r²SCAN on HSE06 geometries gives phosphorus incorporated on the silicon sublattice in zircon-type hafnium silicate (charge 0, spin 1/2, about C2 symmetry, nucleus: Hf with 8 O at 2.11 to 2.30 Å, 3.01 Å from the atom with the most spin, mean of 2 alike) (remark: this charge is never the stable one; the isotropic part lacks core polarization) a ¹⁷⁷Hf isotropic hyperfine parameter a$_{iso}$ of -4.21 MHz and a dipolar ¹⁷⁷Hf hyperfine coupling constant T (A∥ = a$_{iso}$ + 2T) of 0.43 MHz.

HSE06 gives Mg on Hf's site next to N on O's site in monoclinic HfO2 [P21/c] (charge +2, spin 1/2, on the O site with 3 Hf at a mean 2.08 Å, about C1 symmetry, nucleus: Hf with 7 O at 2.03 to 2.44 Å, 3.51 Å from the atom with the most spin) (remark: the isotropic part lacks core polarization) a ¹⁷⁷Hf isotropic hyperfine parameter a$_{iso}$ of 5.78 MHz and a dipolar ¹⁷⁷Hf hyperfine coupling constant T (A∥ = a$_{iso}$ + 2T) of 0.76 MHz.

DD-PBE0 on HSE06 geometries predicts that nitrogen incorporated on the oxygen sublattice in ordered Hf$_{0.5}$Zr$_{0.5}$O$_{2}$ [Pc] (polar orthorhombic phase, Hf and Zr in alternate (001) planes, charge 0, spin 1/2, on the O site with 2 Hf and 1 Zr at a mean 2.11 Å, about C1 symmetry, nucleus: Hf with 6 O at 2.04 to 2.24 Å and 1 N at 2.18 Å, 2.18 Å from the atom with the most spin) (remark: this charge is never the stable one; the isotropic part lacks core polarization) has a ¹⁷⁷Hf isotropic hyperfine parameter a$_{iso}$ of -17.7 MHz and a dipolar ¹⁷⁷Hf hyperfine coupling constant T (A∥ = a$_{iso}$ + 2T) of -0.66 MHz.

PBEsol on HSE06 geometries predicts that hafnium incorporated on the aluminum sublattice in corundum (alumina) (charge 0, spin 1/2, about C3 symmetry, nucleus: Hf with 6 O at 2.02 to 2.17 Å, part of the defect and with the most spin) (remark: hardly checked against measurements for such a metal; the orbital term is left out, and may be large; the isotropic part lacks core polarization) has a ¹⁷⁷Hf isotropic hyperfine parameter a$_{iso}$ of 140 MHz and a dipolar ¹⁷⁷Hf hyperfine coupling constant T (A∥ = a$_{iso}$ + 2T) of 18.2 MHz.